## SrCaSb2O2Se3 (Cm)
HSE06 results
photon energy at which the absorption coefficient reaches 10 μm⁻¹: 1.775 eV
reflectivity at 589 nm: 41.27 %
refractive index at a wavelength of 589 nm: 4.263
extinction coefficient at 589 nm: 1.156
refractive index at a wavelength of 193 nm: 1.790
extinction coefficient at 193 nm: 1.459

## TaMoB, (001) film, about 8 Å thick (on the ordered crystal's own axes)
r2SCAN results
density of states within about 0.2 eV of the Fermi energy: 0.642 states/eV per atom

## Pt₅Rh₂Mo₂ (C2/m, monoclinic)
PBEsol results
elastic Debye temperature θD: 385.0 K

## Fe₉Se₂S₆ (I4/mmm, tetragonal)
SOGGA results
density of states within about 0.4 eV of the Fermi energy: 0.995 states/eV per atom
spin polarisation in the vicinity of the Fermi level: -52.81 %
maximum local spin moment: 1.113 μB

## MnFe2Co3 (P4/mmm), (110) surface, 8.0 Å film
PBEsol results
work function φ: 4.94 eV

## ScIn4GaN6 (P3), Pb substituting for In (site 1 of 2), 1 in 12
HSE06 results
remark: doubtful: it includes the strain energy of another functional's geometry
energy of substitution: 2.51 eV

## MoCsO₃ (P2₁/m, monoclinic), (110) facet, 8.0 Å slab
TASK results
VBM depth below vacuum: 3.33 eV

## Sn₂Zn (I4/mcm, tetragonal), Mg_Zn, site fraction 1/8
optPBE-vdW results
remark: doubtful: it relaxed to a cell whose proportions differ from the given one's by over 8%
density of states within about 0.4 eV of the Fermi energy: 0.457 states/eV per atom

## SnPb₇Se₃Te₅ (P1, triclinic), Se_Pb× (site 5 of 7), calculated in a cell of 32 atoms
LDA results
computed ε(lowest unoccupied) − ε(highest occupied): 0.029 eV

## LaRhGe (C2/m), (001) surface, 20.7 Å film
HSE06 results
density of states within about 0.2 eV of the Fermi energy: 0.377 states/eV per atom

## TiPdZnAl (F-43m)
PBEsol results
remark: without LO-TO splitting
highest optical phonon frequency at Γ: 262 cm⁻¹

## Ni₂RhTa (Amm2, orthorhombic), V_Ni× (site 2 of 3), calculated in a cell of 32 atoms
HSE06 results
density of states within about 0.4 eV of the Fermi energy: 0.293 states/eV per atom

## 9R Li, (0001) facet, 22.3 Å slab
TASK results
remark: doubtful: the run may have ended in a false, metastable or unconverged electronic or spin state
work function φ: 3.01 eV
experimental value: Li (phase not stated): work function 2.9 eV (polycrystal, not well substantiated, field emission)

## WTi₂Ge₂ (P4/mbm, tetragonal)
PBEsol results
remark: without LO-TO splitting
highest optical phonon frequency at Γ: 346 cm⁻¹

## Ag5Cu3 (C2/m), Co substituting for Cu (12-fold site), 1 in 9
r2SCAN results
remark: doubtful
density of states within about 0.4 eV of the Fermi energy: 0.273 states/eV per atom
spin polarisation in the vicinity of the Fermi level: -6.74 %

## Co4Pd3 (Immm)
MEAM (force field) results
remark: doubtful: it relaxed to a cell whose proportions differ from the given one's by over 8%
mean atomic volume: 12.8 A^3/atom

## RuCrTa₆ (I4/mmm, tetragonal), Mn_Ru, site fraction 1/4
PBEsol results
energy of substitution: 0.79 eV

## Cd₃PbSSe₃ (Pmm2, orthorhombic)
HSE06 results
enthalpy of formation: -0.63 eV per atom

## ordered NbMoS₃.₅Se₀.₅ (P3m1, trigonal), V_S× (site 6 of 7), calculated in a cell of 36 atoms
r2SCAN+D3(BJ) results
density of states within about 0.4 eV of the Fermi energy: 0.426 states/eV per atom

## CsRbAg2S6 (C2)
LDA results
mean atomic volume: 24.5 A^3/atom

## Y2CBrCl (P1)
HSE06+D3 results
computed VBM–CBM gap: 1.66 eV

## HgLi₂HF₆ (C2/m, monoclinic), (100) facet, 11.2 Å slab
r2SCAN results
VBM depth below vacuum: 7.95 eV

## PtMo₂Nb (Ama2, orthorhombic), (110) facet, 6.1 Å slab
HSE06 results
density of states within about 0.2 eV of the Fermi energy: 0.607 states/eV per atom

## PdCo₃, film with its surfaces parallel to the (0001) planes, about 8 Å thick, with tungsten in place of the outermost palladium
TM results
density of states within about 0.2 eV of the Fermi energy: 1.181 states/eV per atom
spin polarisation in the vicinity of the Fermi level: -39.49 %
maximum local spin moment: 1.422 μB